Simulation summary

Compound & Space group & Case & Method & Average nearest-neighbor outward relaxation at the defect site [Å] & Largest host-atom relaxation distance [Å] \\
\hline
In$_{3}$Ga$_{2}$Al$_{3}$As$_{8}$ & Cm & neutral arsenic antisite on the aluminum site (site 2 of 3), 48-atom host supercell & r2SCAN meta-GGA & 0.142 & 0.177 \\
In$_{5}$Ga$_{2}$As$_{2}$Sb$_{5}$ & R3m & neutral vacancy on the antimony sublattice (site 3 of 5), 42-atom host supercell & r2SCAN meta-GGA & -0.330 & 0.561 \\